Computed values

WMo (Pmmm), -3% biaxial strain in the (100) plane by PBEsol => longest distance from W to its first shell of neighbours 2.694 Å, strain normal to the (100) plane 2.420 %